Compound  Case  Functional  Remark  Result
amorphous oxide of In and Zn in the atomic ratio 5:1  Zn atom (bonded to 4 O; 2.97 Å from the defect) at an O vacancy with one H 2.8 Å away (charge -1; as H on metal; the missing O was bonded to 2 In and 1 Zn; the metals nearest to the vacant site are In at 1.8 Å, Zn at 1.9 Å, In at 2.5 Å, Zn at 2.7 Å and In at 3.6 Å)  r2SCAN meta-GGA  not checked against measurements; a learned potential made the glass; it may ionize in a larger cell; metals trap two of the electrons, and in HSE06 such forms are almost never as stable as charge +1; without the cell's charged background, about 0.2 eV higher per unit of positive charge; with the core hole its sign may differ  initial-state contribution to the Zn 1s binding energy shift from the average over Zn atoms in the defect-free film -0.07 eV; defect-induced initial-state shift in the Zn 1s binding energy of the same atom -0.26 eV
cubic SrTiO3 (Pm-3m) with Cl on 4.17% of the O sites (2.1×10²¹ cm⁻³)  periodic array of neutral dopants, at the undoped r2SCAN lattice, no spin-orbit coupling  LAK on r2SCAN geometries  not checked against measurements  calculated undoped host band gap 2.488 eV
Sc at the Σ7 (321)[-111] STGB of bcc Mo  substituting for Mo 2.0 Å from the boundary plane, one solute atom per 0.93 nm²  r2SCAN meta-GGA  this method missed its lab check  solute binding energy relative to a substitutional site in bulk Mo, negative if bound 0.06 eV
MgO (100) surface, no adsorbates  ligand transfer O* + TiF4 → O-TiF3* + F*, which hands F to a top Mg atom (originally bonded to 5 O), 1.41 nm² cell  r2SCAN+rVV10  the saddle may be that of another motion  F-Mg separation at the saddle point (bond formed in the reaction) 1.97 Å; Ti-O separation at the saddle point (bond formed in the reaction) 1.75 Å; Ti-F separation at the saddle point (bond broken in the reaction) 3.72 Å; lower bound on the magnitude of the transition-state imaginary frequency 42 cm-1